Calculated properties

surface reaction SiI3CH2CHCH2_ads → SiI2CH2CHCH2_ads + I_ads on NiSi(010) terminated by both Ni and Si atoms (axis convention b < a < c); harmonic transition-state theory on r2SCAN+rVV10//rev-vdW-DF2 (remark: the same calculation in rev-vdW-DF2 missed its lab check on barriers); log10 of the forward rate constant in s⁻¹ (200 °C) 10.5; log10 of the forward rate constant in s⁻¹ (300 °C) 10.9; log10 of the forward rate constant in s⁻¹ (400 °C) 11.2; log10 of the backward rate constant in s⁻¹ (300 °C, per site at unit coverages) -5.5; log10 of the reaction probability per collision from the gas (300 °C) 0.0
dissociation of adsorbed Ru(chd)(CO) into adsorbed Ru(CO) and adsorbed chd on Ru(10-11), chd: 1,3-cyclohexadiene; harmonic transition-state theory on r2SCAN+rVV10//rev-vdW-DF2 (remark: the same calculation in rev-vdW-DF2 missed its lab check on barriers; an adsorbate's ring lies on the surface, and has nearly left its metal; close to its periodic image, so may depend on the cell's size; the barrier may be too low, as DFT didn't follow the whole path; DFT didn't follow the whole path); log10 of the forward rate constant in s⁻¹ (200 °C) -2.0; log10 of the forward rate constant in s⁻¹ (300 °C) 0.6; log10 of the forward rate constant in s⁻¹ (400 °C) 2.5
surface reaction Ir(cyclo[C(CHCH3)CHCHCHCH])(chd)(ads) → Ir(chd)(ads) + cyclo[C(CHCH3)CHCHCHCH](ads) on Ir(211), chd: 1,3-cyclohexadiene; harmonic transition-state theory on RPBE//rev-vdW-DF2 (remark: an adsorbate's ring lies on the surface, and has nearly left its metal; an earlier saddle may be higher; no saddle, and the path may rise further); log10 of the forward rate constant in s⁻¹ (200 °C) 10.4; log10 of the forward rate constant in s⁻¹ (300 °C) 10.8; log10 of the forward rate constant in s⁻¹ (400 °C) 11.1
acac dissociation from adsorbed AlH2(acac) on Al-terminated Ni2Al3(10-11), acac: acetylacetonate; harmonic transition-state theory on r2SCAN+rVV10//rev-vdW-DF2 (remark: the same calculation in rev-vdW-DF2 missed its lab check on barriers; a bond is so stretched that an adsorbate may be little more than its pieces; the saddle has no imaginary mode on a rigid slab; the barrier may be far too high, as the path may not begin at the reactant's lowest pose); log10 of the forward rate constant in s⁻¹ (200 °C) 3.1; log10 of the forward rate constant in s⁻¹ (300 °C) 4.9; log10 of the forward rate constant in s⁻¹ (400 °C) 6.1